First-principles data

Ti$_{3}$Ta$_{5}$ [P-4m2, tetragonal] by r2SCAN => magnetic moment 0.00 μB/atom
BeNH [P-3m1, trigonal] by r²SCAN+rVV10 => magnetic moment 0.00 μB/atom
Tb4Mn3GeO14 [R-3m] by r²SCAN+rVV10 (remark: 4f moments left out; the magnetic order is undecided) => magnetic moment 0.41 μB/atom
Pb$_{5}$Cu$_{2}$Se$_{6}$ [R-3m, rhombohedral] by HSEsol => magnetic moment 0.00 μB/atom
Mg$_{8}$Ni$_{3}$Mn$_{2}$O$_{13}$ [Cm, monoclinic] by r²SCAN+U (remark: the magnetic order is undecided) => magnetic moment 0.08 μB/atom
rhombohedral MgSiTe3 [R-3] by r²SCAN+rVV10 => magnetic moment 0.00 μB/atom
Mo$_{5}$N$_{4}$ [R-3m, rhombohedral] by r2SCAN => magnetic moment 0.00 μB/atom
Sc$_{2}$Ge$_{2}$O$_{7}$ [Fd-3m, cubic] by r2SCAN => magnetic moment 0.00 μB/atom